Simulation summary

* ZnO, point defect C_O, charge +1, spin 3/2, about C3v symmetry, nucleus: Zn with 3 O at 1.93 Å and 1 C at 2.17 Å, 2.17 Å from the atom with the most spin: PBEsol on HSE06 geometries (remark: this charge is never the stable one; the isotropic part lacks core polarization) isotropic hyperfine coupling constant of ⁶⁷Zn 0.37 MHz, Zn-67 anisotropic HFCC A_dip (A∥ = A_iso + 2A_dip) 4.34 MHz